tetragonal Hf0.5Zr0.5O2:Al,Ta (P42/nmc, 6.25% Al and 6.25% Ta relative to all cations), clamped to the polar phase's (001) plane at +2% biaxial strain, in its own lowest orientation, one quasi-random Hf14Zr14Al2Ta2O64 cell by r²SCAN+rVV10 (remark: the tetragonal cell is distorted, and is tetragonal only on average) => average bond length of Ta 1.998 angstrom